Computed values

At the r2SCAN meta-GGA level, HfAlNbN3 in P-3m1 (P-3m1 configuration, 0% heteroatomic pairs) shows a volume of 10.3 Å³/atom.